DFT results

When LiGd2Ru (Fm-3m) is calculated with r2SCAN, the Re εr at 633 nm wavelength is 0.87 and the Im(ε) at 633 nm is 17. We ran r2SCAN on Pd9Al2Sb (P4/mmm, no. 123) and found that its Re εr at 633 nm wavelength is -6.2 and its Im(ε) at 633 nm is 30. When Ti4WAu3 (P4/mmm, no. 123) is calculated with r2SCAN, the Re εr at 633 nm wavelength is 1.5 and the Im(ε) at 633 nm is 23. When CoB (Pnma) is calculated with r2SCAN, the Re εr at 633 nm wavelength is -2.1 and the Im(ε) at 633 nm is 28. We ran r2SCAN on Pd2Pt5Zn2 (C2/m, no. 12) and found that its Re εr at 633 nm wavelength is -16 and its Im(ε) at 633 nm is 25. When Zr2PdPt (Amm2, no. 38) is calculated with r2SCAN, the Re εr at 633 nm wavelength is -1.4 and the Im(ε) at 633 nm is 19. When La2Au3Ga4Ge (P-4m2, no. 115) is calculated with r2SCAN, the Re εr at 633 nm wavelength is -2.6 and the Im(ε) at 633 nm is 20. When IrIBr6 (C2/m, no. 12) is calculated with r2SCAN+rVV10, the Re εr at 633 nm wavelength is 4.1 and the Im(ε) at 633 nm is 4.9.